PBEsol+D4 gives K2Li4PSb (Pmm2, no. 25) (remark: doubtful) a direction-averaged optical dielectric constant of 6.287 and an isotropically averaged refractive index n(λ → ∞) of 2.507.

r2SCAN meta-GGA predicts that HgSnBiSb (I212121, no. 24) has a ΔEf of 0.06 eV atom⁻¹.

HSE06 hybrid DFT gives MgAl2O4 spinel (-3% (110) biaxial strain, out-of-plane dimension fixed) a calculated band-gap energy of 7.71 eV.

HSE06 hybrid DFT gives MgPb2Zn2Se5 (I-4m2, no. 119) an average volume per atom of 29.5 A^3/atom.

HSE06 hybrid DFT predicts that HfNbC2 (R3m, no. 160) has a min. optical phonon freq. at Γ (imag. as negative) of 138.6 cm^-1.

PET-OMat-S (machine-learned potential) gives TiV2TaC4 (R3m, no. 160) a min. optical phonon freq. at Γ (imag. as negative) of 112.7 cm^-1.

r2SCAN meta-GGA gives Sr2Ca2Sb2S (I4/mmm, no. 139) (fixed Sr2Ca2Bi2S cell) a min. optical phonon freq. at Γ (imag. as negative) of 45.30 cm^-1.

HSE06 hybrid DFT predicts that K2Na2SiO4 (C2/m, no. 12) has a mean bond length between the Si site and its 6 nearest neighbours of 1.926 Å.

rMS-RPBEl gives InTl2 (I4/mmm, no. 139) an electronic density of states near the Fermi level (within about 0.2 eV) of 0.445 states/eV per atom and an avg. Fermi velocity vF of 9.408 10⁵ m/s.

HSE06 hybrid DFT predicts that CsBe4P3 (P4/mmm, no. 123) (at 4 GPa) has a calculated Eg (direct) of 1.400 eV.

Stillinger-Weber (force field) gives Hg4ZnSSe4 (R3m, no. 160) a min. optical phonon freq. at Γ (imag. as negative) of 26.16 cm^-1.

r2SCAN meta-GGA gives Au4SnSb (C2/m, no. 12) an average volume per atom of 21.2 A^3/atom.

r²SCAN+rVV10 predicts that AgInSn (P63mc) has an average volume per atom of 24.0 A^3/atom.

DFT (PBEsol) gives ScNiCu (Imma, no. 74) a ρ(300 K) of 23.0 μΩ cm.

DD-r²SCANH gives Ir2Bi2SeS (P21, no. 4) a calculated band-gap energy of 1.06 eV.

WC predicts that Ta5Bi (Cmmm, no. 65) has an average volume per atom of 18.8 A^3/atom.

r2SCAN meta-GGA predicts that Ca2ZnGa (Fm-3m) (on the lattice of Ca2AuGa) has an electronic density of states near the Fermi level (within about 0.2 eV) of 0.505 states/eV per atom, an avg. Fermi velocity vF of 7.246 10⁵ m/s, a Drude plasma energy ħω_p averaged over directions of 5.483 eV and a direction-averaged ρλ of 13.57 10⁻¹⁶ Ω m².

PET-OMat-S (machine-learned potential) predicts that TaTi3C2 (Pm, no. 6) has a bulk elastic modulus of 155 GPa.

r2SCAN meta-GGA gives Ga2B5N6P (R3m) an average volume per atom of 8.3 A^3/atom.

r2SCAN meta-GGA predicts that CoNi5Mg2C2 (I4/mmm, no. 139) (remark: doubtful) has an isotropic shear modulus μ (Hill approximation) of 77.78 GPa, a Young's modulus E in the Hill approximation of 204.7 GPa, a highest Gamma-point phonon wavenumber of the calculated cell of 716.9 cm^-1, a Poisson's ratio from the Hill-averaged bulk and shear moduli of 0.316, a polycrystalline longitudinal sound velocity of 6.664 km/s and a transverse wave speed cT in a polycrystalline solid of 3.455 km/s.

r²SCAN+D3(BJ) predicts that VSe2 (R3m, no. 160) (at 2 GPa) has a largest atomic spin magnetic moment of 1.073 μB.

r2SCAN meta-GGA predicts that Cd2C3 (C2/m) (on the lattice of Mg2C3) (remark: without LO-TO splitting) has a highest optical phonon frequency at Γ of 1757 cm^-1.

SCAN+rVV10 gives BaCN2 (R-3m, no. 166) ((0001) in-plane biaxial strain of +1%) a strain energy per atom of 0.640 meV atom⁻¹ and a mean in-plane stress σ∥ (positive = tensile) of 0.700 GPa.

r2SCAN meta-GGA gives In5N2PAs2 (Imm2, no. 44) an electronic density of states near the Fermi level (within about 0.4 eV) of 0.035 states/eV per atom.